Computed values

GaAlN₂ (space group Pm); PW91 (remark: doubtful: it includes the strain energy of another functional's geometry); formation energy -0.8 eV per atom
KI, ultrathin sheet; r2SCAN meta-GGA (remark: doubtful: it includes the strain energy of another functional's geometry); formation energy -1.7 eV per atom
Ti₅NiBSi₂ (space group Amm2); DFT (PBE); theoretical band-gap energy 0.0 eV
CaCu5-type LaNi₅; vdW-DF (remark: doubtful: the smearing may have much effect on the result); net magnetic moment μ 0.2 μ_B/atom
ScGe₂SbS₅, ultrathin sheet; DFT (PBEsol) (remark: doubtful); electron affinity (EA) 5.5 eV
WMo₃Se₃S₃Te₂ (space group Pm), +1.5% isotropic strain within the (001) plane; MACE-MPA-0+D3(BJ) (machine-learned potential); average volume per atom 21 Å³ per atom
Al4P3As (space group Amm2); DFT (PBEsol); crystallographic density D_x 2.719 g/cm3; average nearest-neighbor distance 2.379 angstrom; cell parameter a 3.907 angstrom; b lattice parameter 7.811 angstrom; length of lattice vector c 11.04 angstrom; mean distance between the aluminum site and the 4 closest atoms 2.392 angstrom
AsPTe₃ (space group C2/m); PBE+D3(BJ); average volume per atom 26 Å³ per atom
Mo2SSe2Te (space group Cm), +1.2% uniaxial strain along [001]; r2SCAN+D3(BJ); largest Te–ligand distance in the first coordination shell 2.705 angstrom; mean transverse normal strain -0.235 %
LiOH (space group R3m), uniaxial strain ∥ [0001]: -3%; GW (G0W0 from PBE); theoretical lowest direct band-gap energy E_dir 7.785 eV
TiRuBi (space group P6̄2m), at p = 2 GPa; DFT (PBEsol); average DOS within approximately ±0.2 eV of the Fermi level 0.886 states/eV per atom
Al₃As₂Sb (space group Imm2); DFT-LDA; average volume per atom 24 Å³ per atom